compound  space group  theory  remark  ΔE_mix vs. P6̄2m LaCO₃F and P6̄2m YCO₃F [meV per atom]
La2YC3O9F3  Amm2  SevenNet-0 (machine-learned potential)  doubtful: the cell and its end members may not have kept one structure  5.978